Computed values

According to vdW-DF2, a (11-20)-oriented surface of manganese palladium sulfide (MnPdS2) (R-3m) (7.8 Å film) has a calculated band gap of 0.00 eV.
According to HSE06, Ba4SeTe3 (Cmmm) has a calculated band gap of 2.37 eV.
According to HSE06, a (100)-oriented surface of silver arsenide (Ag8As) (I4/mmm) (17.3 Å film) has a calculated band gap of 0.00 eV.
According to LDA, a freestanding sheet of cobalt iodide (CoI3) (C2/m) (3 layers) has a calculated band gap of 0.56 eV.
According to vdW-DF-C09, strontium lead oxide (Sr5Pb3O8) (Imm2) has a calculated band gap of 1.48 eV.
According to mBEEF, a (101) film of Y3Rh2Sn (about 10 Å thick (on the ordered crystal's own axes)) has a calculated band gap of 0.00 eV.
According to PBEsol, a (11-20)-oriented surface of strontium palladium copper arsenide (Sr2PdCuAs2) (P-6m2) (6.3 Å film) has a calculated band gap of 0.00 eV.
According to HSE06, iridium nickel germanide (Ir2NiGe4) (C2/m) has a calculated band gap of 0.00 eV.